crystal, space group, functional, remark, atomic volume [Å³/atom]
RbAlS2, C2/c, r2SCAN+D4, -, 27.9
SrFe2Sb2, P-3m1, r2SCAN meta-GGA, doubtful, 25.1